DFT results

formula  space group  experiment  functional  formation energy from the elements [eV/atom]
Lu2O2Se  P-3m1  -  HSE06  -3.2
orthorhombic cesium cadmium germanide (Cs2CdGe4)  Imm2, #44  -  r2SCAN+rVV10  -0.2
hexagonal intermetallic RaAgAu  P63/mmc, #194  -  r2SCAN  -0.5
rhombohedral lutetium tribromide  R-3, #148  -  optB86b-vdW  -1.8
tetragonal intermetallic Sr5PdCd4  P4/m, #83  -  PBEsol  -0.3
KNbB2O6  Cm  -  r2SCAN+rVV10  -2.7
cubic intermetallic NaLuSn  F-43m, #216  -  r2SCAN  -0.3
Cs4AuSb  Cmcm  -  r2SCAN  -0.5
monoclinic strontium gallium arsenide (Sr3Ga2As4)  C2/c, #15  -  r2SCAN+rVV10  -1.1
monoclinic cesium gold selenide (CsAuSe4)  C2/m, #12  -  r2SCAN+rVV10  -0.5
monoclinic yttrium cobalt silicide (Y2Co3Si5)  C2/c, #15  -  r2SCAN  -0.7
half-Heusler LuNiSb  -  -  r2SCAN  -1.0
Na5SnSb4  P4/m  -  PBE  -0.3
tetragonal cesium strontium hydride (Cs2SrH4)  I4/mmm, #139  -  r2SCAN+rVV10  -0.4
rhombohedral barium monouranate  R-3m, #166  BaUO4 (Pbcm): formation enthalpy -1988.2 kJ/mol (298 K)  r2SCAN  -3.4
triclinic PdSeIBr  P-1, #2  -  r2SCAN+rVV10  -0.3